At the DFT-PBEsol level, HfZrTiNi4As2P2 (Pm) shows an alloy formation enthalpy from the Pm parent compounds HfZrTiNi₄As₄ and HfZrTiNi₄P₄ of -15.88 meV per atom.